{"formula": "orthorhombic Al2HfSi", "sg": "Cmcm, #63", "xc": "GGA-PBEsol", "computed band gap [eV]": 0.0}